| Crystal | Symmetry | Case | Theory | Remark | Result |
|---|---|---|---|---|---|
| monoclinic YSnF7(100) surface | #4 | F termination above F and F | r2SCAN | - | energy of occupied surface states above the valence band maximum 1.09 eV; direction-averaged surface stress (tensile positive) 1.5 N/m |
| tetragonal Ba2O(001) surface | #129 | Ba termination above O | r²SCAN+rVV10 | - | vertical relaxation of surface barium (negative towards the centre of the slab) -0.06 Å |
| ZnSe (zinc(II) selenide) | - | interstitial Hf diffusion, +2 charge state | RPA+ on r²SCAN's orbitals | this method missed its lab check | Em (3D) 0.65 eV |
| HfSiO4 | I41/amd | vacancy of Hf next to interstitial H | PBE0 | the host may rearrange around v_Hf–H_i(+2); the host may rearrange around v_Hf(+1) | pair binding energy for Va_Hf (q = +1) + H_i (q = +1) -> (Va_Hf–H_i) (q = +2) (positive if bound) 1.54 eV |
| rhombohedral Na2Mn3Cl8(0001) surface | #166 | Na termination above 4 Cl | r²SCAN+U | - | specific surface energy 0.23 J/m^2 |
| monoclinic ScVTe2O8 | #14 | point defect Te_V | r²SCAN+rVV10 with HSE06 band edges | - | unpaired electron count at charge +1 0.00; unpaired electron count at charge -1 0.00; unpaired electron count at charge -2 1 |
| tetragonal Ca2Mg2GeSi | #99 | point defect B_Ge | DD-RSH-CAM | - | acceptor ionization energy (-1/0) 0.01 eV; charge-state transition level (-1/0) under the CBM 0.38 eV |
| Sc3.75As0.25C3 | #220 | substitutionally disordered alloy | r2SCAN | - | heat of formation -0.54 eV atom⁻¹ |
| monoclinic (NH4)3Ga2(PO4)3(20-1) surface | #15 | O termination above O, O and 3 H, from the bulk band edges | r2SCAN | - | valence band maximum below the vacuum level 7.72 eV |
| tetragonal Cu2GaAlSe4(001) surface | #121 | half a layer of Cu termination above 2 Se, from the bulk band edges | r2SCAN | - | valence band maximum below the vacuum level 4.65 eV |
| orthorhombic Bi2Al4O9 | #55 | point defect O_i | r²SCAN with HSE06 band edges | further charges may be stable | ZPL (e⁻ capture at q = -1) 2.25 eV; lattice reorganization energy λ (e⁻ capture, initial q = -1) 1.12 eV; average vibrational quantum for electron capture by a centre of charge -1 70 meV; lower bound on the HR factor for electron capture at charge -1 16.0; classical electron capture barrier ΔEb (initial charge -1) 0.28 eV; peak emission energy Eem for electron capture at charge -1 (if radiative) 1.13 eV |
| monoclinic P2S7 | #14 | point defect H_i | r²SCAN+rVV10 with HSE06 band edges | - | ZPL energy for hole capture by the 0 charge state 1.77 eV; Franck–Condon shift for hole capture at charge 0 1.09 eV; mean phonon energy Eph for capture of a hole by the 0 charge state 25 meV; lower bound to the Huang-Rhys S factor for hole capture at a centre in charge state 0 43.4; classical activation energy for non-radiative capture of a hole by the defect with charge 0 0.11 eV; emission peak energy for radiative hole capture in charge state 0 0.68 eV |
| monoclinic NbNi4P16(001) surface | #15 | P termination above P and NiP | r2SCAN | - | work function φ 5.27 eV |
| t-lanthanum vanadate(110) surface | - | 2 O termination above LaV | r2SCAN | - | energy of occupied surface states above the valence band maximum 0.28 eV; direction-averaged surface stress (tensile positive) 1.4 N/m |
| trigonal SrAs2O6(10-11) surface | #162 | 2 O termination above As, from the bulk band edges | r2SCAN | - | valence band maximum below the vacuum level 7.96 eV |
| zinc-blende CdS | F-43m | - | r2SCAN | - | Cd–S nearest-neighbor distance 2.55 Å |